Computed values

r2SCAN+rVV10 run on parallel bilayer of WS2 with its upper layer shifted 5/12 of the cell's long diagonal from AbA AbA stacking, under a vertical pressure of 2 GPa, sites lettered from the bottom, anions in capitals, AbA BcB is at 1/3 (remark: not checked against measurements) finished: enthalpy relative to AbA BcB stacking = 13.85 meV per unit cell, interlayer separation measured between the facing planes of atoms = 2.983 Å, electrostatic potential jump from the vacuum below to the vacuum above = -53.4 mV
r2SCAN+rVV10 run on AA-stacked bilayer MoS2 (parallel, AbA AbA), out-of-plane pressure of 1 GPa, stacking labeled bottom to top, anions in uppercase (remark: not checked against measurements) finished: enthalpy relative to AbA BcB stacking = 100.12 meV per unit cell, interlayer separation measured between the facing planes of atoms = 3.565 Å
HSE06-D3(BJ) on r2SCAN+rVV10 geometries run on AA-stacked bilayer WSe2 (parallel, AbA AbA), out-of-plane pressure of 4 GPa, stacking labeled bottom to top, anions in uppercase (remark: not checked against measurements; sensitive to the layer spacing, which this method didn't relax) finished: enthalpy relative to AbA BcB stacking = 284.99 meV per unit cell